formula	space group	case	theory	remark	result
Co3AsO8	R-3m	Bi substituting for As, 1 in 4	WC	-	average DOS within approximately ±0.4 eV of the Fermi level 0.719 states/eV per atom; spin polarization near the Fermi level -52.47 %; net spin magnetic moment per cell 7.426 μ_B; largest atomic spin magnetic moment 0.479 μ_B
WGe₂ (tungsten digermanide)	I4/mmm	-	optB88-vdW	-	average DOS within approximately ±0.4 eV of the Fermi level 0.308 states/eV per atom
Mg₂IrAl₃	R3̄m	neutral H interstitial defect (Hᵢ), 24-atom cell	DFT (r2SCAN)	-	average DOS within approximately ±0.4 eV of the Fermi level 0.321 states/eV per atom
Ta₃Si₅C₈	Pm	In on the Si site (In_{Si}) (site 3 of 5), 1 in 10	r2SCAN+SOC	-	average DOS within approximately ±0.4 eV of the Fermi level 0.324 states/eV per atom
Mg₂Ru₂P	C2/m	neutral O interstitial defect (Oᵢ), 30-atom cell	DFT (r2SCAN)	-	average DOS within approximately ±0.4 eV of the Fermi level 0.387 states/eV per atom
Ta₂GaC MAX phase	P6₃/mmc	W on the Ta site (W_{Ta}), 1 in 16	DFT (r2SCAN)	-	average DOS within approximately ±0.4 eV of the Fermi level 0.346 states/eV per atom
LaCuGa	P31m	Mg on the Cu site (Mg_{Cu}) (next to 3 Ga and 6 La), 1 in 18	DFT (PBEsol)	-	average DOS within approximately ±0.4 eV of the Fermi level 0.576 states/eV per atom
PtNb2Te6	C2/m	-	DFT (r2SCAN)	-	average DOS within approximately ±0.4 eV of the Fermi level 0.286 states/eV per atom
Ba₂Au₃Sn₄Ge	P4̄m2	neutral Sn vacancy (V_{Sn}) (site 1 of 3), 30-atom cell	r2SCAN+rVV10+SOC	-	average DOS within approximately ±0.4 eV of the Fermi level 0.372 states/eV per atom
Ca3Zn2As4	C2/m	In substituting for Zn, 1 in 8	mBEEF	-	average DOS within approximately ±0.4 eV of the Fermi level 0.091 states/eV per atom
YbCuSb	P6₃/mmc	neutral Cu vacancy (V_{Cu}), 24-atom cell	DFT (PBEsol)	doubtful	average DOS within approximately ±0.4 eV of the Fermi level 5.094 states/eV per atom
W₃FeB₃	Cmcm	-	hybrid DFT (HSE06)	-	average DOS within approximately ±0.4 eV of the Fermi level 0.376 states/eV per atom
ordered CaRh₂In₀.₅Ga₁.₅	C222	Ba on the Ca site (Ba_{Ca}), 1 in 6	hybrid DFT (HSE06)	-	average DOS within approximately ±0.4 eV of the Fermi level 0.333 states/eV per atom
Si4CSn2Ge	Cm	-	DFT (r2SCAN)	-	average DOS within approximately ±0.4 eV of the Fermi level 0.165 states/eV per atom; Γ-point frequency of the computational cell's topmost phonon branch 603.8 1/cm
AuCuSn₂	R3̄	-	hybrid DFT (HSE06)	-	average DOS within approximately ±0.4 eV of the Fermi level 0.295 states/eV per atom
Ti₂Ag	I4/mmm	-	r2SCAN+SOC	-	average DOS within approximately ±0.4 eV of the Fermi level 0.723 states/eV per atom
Ca₄MgAu	F4̄3m	In on the Mg site (In_{Mg}), 1 in 4	hybrid DFT (HSE06)	-	average DOS within approximately ±0.4 eV of the Fermi level 0.681 states/eV per atom
Zr₃Ni₄Si₄	Immm	Hf on the Zr site (Hf_{Zr}) (12-fold site), 1 in 9	MS-PBEl	-	average DOS within approximately ±0.4 eV of the Fermi level 0.389 states/eV per atom
CaCu6O8	Fm-3m	-	DFT (PBEsol)	-	average DOS within approximately ±0.4 eV of the Fermi level 0.489 states/eV per atom
Sr₂Al₇Si	P4̄m2	-	DFT (r2SCAN)	-	average DOS within approximately ±0.4 eV of the Fermi level 0.268 states/eV per atom
CaYPd₆	P4/mmm	neutral Y on the Pd site (Y_{Pd}) (next to 4 Ca and 8 Pd), 32-atom cell	r2SCAN+SOC	-	average DOS within approximately ±0.4 eV of the Fermi level 0.397 states/eV per atom
CoNi2Cu3Al6	Cmmm	Fe substituting for Ni, 1 in 4	DFT (PBEsol)	-	average DOS within approximately ±0.4 eV of the Fermi level 0.386 states/eV per atom; spin polarization near the Fermi level -3.36 %
YbCuAs₂	P4/nmm	Ge on the As site (Ge_{As}) (8-fold site), 1 in 16	hybrid DFT (HSE06)	-	average DOS within approximately ±0.4 eV of the Fermi level 0.483 states/eV per atom
ordered Ba₀.₈Sr₀.₂Au	P4/mmm	-	rMS-RPBEl	-	average DOS within approximately ±0.4 eV of the Fermi level 0.705 states/eV per atom
YPd7	Fm-3m	neutral H interstitial, 32-atom cell	DFT (r2SCAN)	doubtful	average DOS within approximately ±0.4 eV of the Fermi level 0.969 states/eV per atom
ZrCu₃	C2/m	neutral Cu vacancy (V_{Cu}) (site 2 of 3), 36-atom cell	vdW-DF-C09	-	average DOS within approximately ±0.4 eV of the Fermi level 0.879 states/eV per atom
YSc₆Se₈	I4/mmm	I on the Se site (I_{Se}) (6-fold site), 1 in 16	MS1	-	average DOS within approximately ±0.4 eV of the Fermi level 0.371 states/eV per atom
Hf₃VC₂As₂	P3m1	neutral vanadium on the Hf site (site 2 of 3), 32-atom cell	DFT (r2SCAN)	-	average DOS within approximately ±0.4 eV of the Fermi level 0.420 states/eV per atom
Cr3As	Pm-3n	neutral Cr-on-As antisite, 32-atom cell	BLYP	-	average DOS within approximately ±0.4 eV of the Fermi level 0.919 states/eV per atom
Ti₄Ga₅Sn	P4/m	Ge on the Ga site (Ge_{Ga}) (next to 5 Ga, 1 Sn and 6 Ti), 1 in 15	hybrid DFT (HSE06)	-	average DOS within approximately ±0.4 eV of the Fermi level 0.351 states/eV per atom
CoPt9Sn2	P4/mmm	neutral Pt-on-Sn antisite, 24-atom cell	DFT (r2SCAN)	not the ground state	average DOS within approximately ±0.4 eV of the Fermi level 0.798 states/eV per atom; spin polarization near the Fermi level -3.36 %; largest atomic spin magnetic moment 2.424 μ_B
ZnPbS₂	P4/mmm	-	DFT (PBEsol)	-	average DOS within approximately ±0.4 eV of the Fermi level 0.203 states/eV per atom; alloy formation enthalpy from the Fm3̄m parent compounds PbS and ZnS 206.2 meV per atom